First-principles data

Within r2SCAN+rVV10 on rescaled rev-vdW-DF2 geometries, atomic P on the Si/Ti-terminated C54-TiSi2(131) surface (axes a < b < c, 1.4 P atoms/nm², most stable site) (remark: the same calculation in rev-vdW-DF2 missed its lab check on pure metals) is found to have an E$_{ad}$ of P with μ_P = E(PH$_{3}$) − (3/2) E(H$_{2}$) (gas-phase molecules, negative if exothermic) of -1.75 eV.
The (Cd$_{Zn}$ + Va$_{Zn}$) complex in zinc-blende ZnS (F-43m, #216) (in the lowest-lying minimum on its diffusion path) was studied in r²SCAN (remark: a rival form or path lies close; not checked against measurements), where its trace of the relaxation volume tensor for q = -2, E$_{F}$ at the VBM equals 0.6 Å³ and its relaxation volume of the defect with charge -2, electron chemical potential at the CBM equals -18.1 Å³.
Within r2SCAN+rVV10 on rev-vdW-DF2 geometries, an ordered monolayer of the thiol C11H25NS (R-SH → RS* + ½ H2, R = 11-aminoundecyl) on bare Ir(111) (3.93 molecules per nm², 1 per cell) (remark: this kind of calculation missed its lab check; such changes were mostly too negative) is found to have a ΔWF upon coating of -2.94 eV.
The (Ge$_{Zr}$ + N$_{O}$) complex in monoclinic zirconia (P2$_{1}$/c, #14) (charge +4, at a 3-fold site of O, C1 symmetry, local vibrational mode: the 2nd highest of 2, mainly a stretch of O-N) was studied in HSE06 at r2SCAN's lattice (remark: its lab check passed, but had no case like this), where its harmonic wavenumber equals 1138 cm^-1.